1. β-Si3N4(0001) with 6.0 NH2 and 6.0 NH per nm², reaction N-H* + Si2Cl6 → N-SiCl3* + SiHCl3 (first ligand exchange; SiCl3 = trichlorosilyl), 1.50 nm² cell: rev-vdW-DF2//r2SCAN+rVV10 (remark: r2SCAN+rVV10 missed its lab check on barriers; a higher saddle may lie on the way) E$_{TS}$ relative to separated reactants 0.51 eV, reverse reaction barrier relative to the adsorbed product state 1.99 eV
2. amorphous SiO2 with 4.1 OH per nm², reaction [C11H19O2]* + RuO4 → [C11H19O2]O2RuO2* at a full inhibitor layer of 2,2,6,6-tetramethyl-3,5-heptanedione (enol) (bound by Hthd + OH* → C11H19O2* + H2O; 1.4 per nm²), 1.45 nm² cell: HSE06-D3(BJ)//r2SCAN+rVV10 (remark: not checked against measurements; one patch of a glass that a learned potential made; the reference layer relaxed to a lower form; the slab has a lower form) E$_{TS}$ relative to the separated reactants 0.13 eV, E$_{a}$ from the adsorbed state 0.60 eV, ΔE$_{rxn}$ (separated reactants → adsorbed products) -1.90 eV